Calculated properties

1. heavily lanthanum-doped ZnO (P63mc, 6.25% of the zinc replaced, 2.6×10²¹ dopant atoms/cm³), periodic array of neutral dopants, at the undoped r2SCAN lattice, no spin-orbit coupling: r2SCAN meta-GGA (remark: the same calculation in HSE06 missed its lab check) BM shift (undoped host, RBA, same electron density n) 1.998 eV, optical effective mass of the undoped host in the rigid-band approximation at the same electron concentration 0.584 mₑ, unscreened ħω_p (undoped host, rigid bands, same electron concentration) 2.50 eV
2. amorphous Si<sub>3</sub>N<sub>4</sub> film surface with NH<sub>2</sub> and NH site densities of 4.3 and 4.3 nm⁻², respectively, H2O adsorbed on a full inhibitor layer of benzotriazole (bound by benzotriazole + NH2* → C6H4N3* + NH3; 3.4 per nm²), 1.16 nm² cell: transition-state theory on HSE06-D3(BJ)//r²SCAN+rVV10 (remark: r2SCAN+rVV10 missed its lab check on layers' densities and losses; one patch of a glass that a learned potential made; the slab has a lower form) Arrhenius desorption activation energy of the intact molecule at 250 °C 0.45 eV, log10[k<sub>des</sub>,mol (s⁻¹)] at 150 °C 10.4, log10[k<sub>des</sub>,mol (s⁻¹)] at 250 °C 11.4, log10[k<sub>des</sub>,mol (s⁻¹)] at 350 °C 12.1, log10[k<sub>des</sub>,mol (s⁻¹)] at 450 °C 12.6
3. reaction Si(SiH<sub>3</sub>)(OH)F-SiH<sub>3</sub> + HF (Si-Si cleavage, aqueous, Si cluster model), 3 further explicit waters, etchant at 1 mol/L, associative path: LC-ωPBE-D3(BJ)/SMD//B3LYP-D4 (remark: this method missed its lab check; the change with temperature is unreliable) log₁₀(k<sub>TST</sub>/s⁻¹) per bond (80 °C, [etchant] = 1 M) -2.0
4. the gas-phase dissociative ionization e⁻ + BHCl → BH⁺ + Cl + 2 e⁻: B2GP-PLYP-D3(BJ)//ωB97X-D3(BJ) (remark: not checked against measurements) thermochemical reaction threshold ΔE(0 K) 14.01 eV
5. bare Ge(100), with buckled dimers (p(2×2)), etch step Br2(g) → 2 Br (each on 1 Ge) (Br2 breaking its Br-Br bond), 1.28 nm² cell: r²SCAN+rVV10 (remark: its k-points omit Γ, so the gap may be too wide) highest occupied level of the slab relative to the vacuum level before reaction -4.99 eV, vacuum-referenced lowest unoccupied eigenvalue of the slab prior to the step -4.58 eV
6. AlCl3 on H-terminated Si0.5Ge0.5(100)-(2×1), with one H per dimer atom, molecular adsorption, coverage 0.82 nm⁻²: r²SCAN+rVV10 (remark: not checked against measurements; one random arrangement of the alloy; counts from the monomer, though the vapour can be largely dimers) adsorption energy, negative when adsorption is favourable -0.82 eV
7. [Mn(H<sub>2</sub>O)<sub>6</sub>]^3+ + NH<sub>3</sub> <=> [Mn(NH<sub>3</sub>)(H<sub>2</sub>O)<sub>5</sub>]^3+ + H<sub>2</sub>O (aqueous): LC-ωPBE-D3(BJ)/SMD//B3LYP-D4 with no outer waters (remark: the same calculation in ωB97M-V/SMD missed its lab check; the method's mean absolute error on like measurements is 8.8 log units) log₁₀ K<sub>bind</sub> (25 °C) 12.1
8. SiHCl<sub>3</sub>(ads) → SiCl<sub>3</sub>(ads) + H(ads) on Si-terminated PtSi(011) (axes b < a < c): harmonic transition-state theory on RPBE//rev-vdW-DF2 log10 k<sub>b</sub> (s⁻¹ per site, unit coverages) at 300 °C -0.8, log10 of the reaction probability per incident gas molecule at 300 °C -8.7
9. an isolated pair of neutral P and Re atoms, lowest electronic state found, spin-unrestricted: scalar-relativistic LDA (remark: unlike r2SCAN's) N<sub>α</sub> − N<sub>β</sub> at R = 1.8 Å 2
10. the gas-phase ligand exchange NiCl2 + Si2H6 → NiHCl + SiH3SiH2Cl: ωB97M-V//ωB97X-D3(BJ) Eckart tunneling correction factor for the highest transition state at 100 °C 1, Eckart tunneling correction factor for the highest transition state at 200 °C 1, Eckart tunneling correction factor for the highest transition state at 300 °C 1, Eckart tunneling correction factor for the highest transition state at 400 °C 1
11. interstitial C at the asymmetric 104° grain boundary (2 -3 5)/(-1 0 -1) in MnP-type NiSi, site ranked 1 of 147 from the most stable by a learned potential, 0.79 solute atoms per nm²: PBEsol + Landauer transport (remark: the same calculation in r2SCAN missed its lab check on pure metals' clean boundaries; may depend on the cell's size; may not be converged) added area-specific resistance vs. the undoped boundary 0.010 fΩ m², specific resistance 1.86 fΩ m², mean reflection coefficient for electrons arriving from the (2 -3 5) grain 51.2 %, mean reflection coefficient for electrons arriving from the (-1 0 -1) grain 54.9 %, conductance per area from the Landauer formula 0.2848 ×10¹⁵ S/m²
12. aqueous reaction in which HF breaks the Ge-Ge bond of the Ge model cluster GeH<sub>2</sub>(OH)-GeH<sub>3</sub>, 3 further explicit waters, etchant at 1 mol/L, associative path: r²SCAN-D4/SMD//B3LYP-D4 (remark: this method missed its lab check) Gibbs free energy of the reactant complex relative to the separated reactants at 25 °C 13.9 kJ mol⁻¹, ΔG(separated reactants → TS1) for Ge-F formation with 4 H transfers at 25 °C 53.7 kJ mol⁻¹, relative Gibbs energy of intermediate 1 (adduct, 25 °C, separated reactants = 0) 10.7 kJ mol⁻¹, Gibbs energy of the 2nd intermediate with respect to the infinitely separated reactants at 25 °C (bond ruptured, new group attached to the centre) 132.9 kJ mol⁻¹, Gibbs free energy change from the separated reactants to the product complex at 25 °C 5.9 kJ mol⁻¹